Computed values

The band of the rock of CH3 bonded to C (mixed with the skeletal bend at O bonded to two Al and C; skeletal bend at Al bonded to C and three O; the 5th highest in wavenumber of 5 such; 3 modes per cell) at the reacting site after the step O-SiMe3* + [AlMe2(OiPr)]2 → O-Al2Me3(OiPr)2* + SiMe4 (earlier: SiMe3(NMe2) binds at O-H and loses NMe2 as HNMe2) on hydroxylated α-cristobalite SiO2(101) (single silanols, 4.9 OH/nm²) (1.6 nm² cell) was studied in r2SCAN+rVV10 (remark: such values missed their lab check in r2SCAN+rVV10; the product may have lower forms; less sure, as it couples to atoms that were held), where its harmonic wavenumber of the band's lowest mode equals 423 cm-1, its harmonic wavenumber of the band's highest mode equals 453 cm-1, its harmonic wavenumber (as seen by a field normal to the surface) equals 425 cm-1 and its harmonic wavenumber (as seen by a field parallel to the surface) equals 443 cm-1.

Within r2SCAN+rVV10, the band of the rock of NH2 bonded to Si (3 modes per cell) at the reacting site before the step N-H* + Si(nPr)Cl3 → N-Si(nPr)Cl2* + HCl on β-Si3N4(0001) with 6.0 NH2 and 6.0 NH per nm² (1.5 nm² cell) (remark: such values missed their lab check in r2SCAN+rVV10) is found to have a harmonic wavenumber of the band's lowest mode of 874 cm-1 and a harmonic wavenumber of the band's highest mode of 909 cm-1.

The band of the symmetric C-H stretch of CH3 bonded to Al (2 modes per cell) at the reacting site after the step O-H* + AlMe3 → O-AlMe2* + CH4 on amorphous InGaZnO4 with 6.9 OH per nm² (1.2 nm² cell) was studied in r2SCAN+rVV10 (remark: such values missed their lab check in r2SCAN+rVV10; one small patch, and a learned potential made the glass; the product may have lower forms), where its harmonic wavenumber of the band's lowest mode equals 2975 cm-1, its harmonic wavenumber of the band's highest mode equals 2985 cm-1, its harmonic wavenumber (as seen by a field normal to the surface) equals 2985 cm-1 and its harmonic wavenumber (as seen by a field parallel to the surface) equals 2978 cm-1.

Within r2SCAN+rVV10, the band of the C-C stretch of CH bonded to two C (mixed with the bend of CH bonded to two C; 2 modes per cell) at the reacting site after the step Si-H* + Ir(acac)3 → Si-Ir(acac)2* + Hacac on hydrogen-terminated silicon (100)-(2×1) with one hydrogen atom at each end of every dimer (1.2 nm² cell) (remark: the product may have lower forms) is found to have a harmonic wavenumber of the band's lowest mode of 1540 cm-1 and a harmonic wavenumber of the band's highest mode of 1549 cm-1.

Within r2SCAN+rVV10, the band of the C-C stretch of CH3 bonded to C (2 modes per cell) at the reacting site after the step ZnEt2 → ZnEt* + Et* on clean Ir(111) (1.0 nm² cell) (remark: such values missed their lab check in r2SCAN+rVV10; noisy force constants; the product may have lower forms) is found to have a harmonic wavenumber of the band's lowest mode of 1003 cm-1 and a harmonic wavenumber of the band's highest mode of 1023 cm-1.

The band of the rock of CH3 bonded to C (mixed with the wag of CH2 bonded to C and Zn; the 2nd highest in wavenumber of 4 such; 2 modes per cell) at the reacting site after the step ZnEt2 → ZnEt* + Et* on Ru(0001), with a quarter layer of O in hcp hollows (2×2) (1.0 nm² cell) was studied in r2SCAN+rVV10 (remark: such values missed their lab check in r2SCAN+rVV10; the product may have lower forms), where its harmonic wavenumber of the band's lowest mode equals 1158 cm-1 and its harmonic wavenumber of the band's highest mode equals 1167 cm-1.

Within r2SCAN+rVV10, the band of the antisymmetric C-H stretch of CH3 bonded to N (2 modes per cell) at the reacting site after the step SiMe3(NMe2) → SiMe3* + NMe2* on bare Ge(100), with buckled dimers (p(2×2)) (1.3 nm² cell) (remark: the product may have lower forms) is found to have a harmonic wavenumber of the band's lowest mode of 3062 cm-1 and a harmonic wavenumber of the band's highest mode of 3078 cm-1.

Within r2SCAN+rVV10, the band of the bend of CH bonded to two C and Co (the 5th highest in wavenumber of 6 such; 2 modes per cell) at the reacting site after the step CoCp(CO)2 → Co(C5H5)(CO)* + CO* on clean Mo(110) (1.1 nm² cell) (remark: such values missed their lab check in r2SCAN+rVV10; the product may have lower forms) is found to have a harmonic wavenumber of the band's lowest mode of 906 cm-1 and a harmonic wavenumber of the band's highest mode of 922 cm-1.